compound & system & method & remark & average interatomic distance in the bonds that stretch [angstrom] & Cartesian force constant of the bonded pair projected onto the bond axis [eV/Å²] \\
\hline
α-cristobalite SiO$_2$(101) surface with 4.9 single silanol groups per nm² & band of the antisymmetric N-C stretch of CH3 bonded to N (3 modes per cell) at the reacting site after the step Ge-O-H* + Hf(NMe2)4 → Ge-O-Hf(NMe2)3* + HNMe2 (earlier: GeCl4 binds at O-H and loses Cl as HCl, then H2O replaces the grafted group's Cl with OH, releasing HCl (three times)), 1.6 nm² surface cell & r2SCAN+rVV10 & the product may have lower forms & 1.453 & 20.0 \\
(0001) surface of β-Si$_3$N$_4$ bearing 6.0 NH$_2$ and 6.0 NH per square nanometer & band of the symmetric N-H stretch of NH2 bonded to Si (one mode per cell) at the reacting site before the step N-H* + N-Hf(NH2)3* → (N)2Hf(NH2)2* + NH3 (earlier: HfCl4 binds at N-H and loses Cl as HCl, then NH3 replaces the grafted group's Cl with NH2, releasing HCl (three times)), 1.5 nm² surface cell & r2SCAN+rVV10 & - & 1.014 & 41.0 \\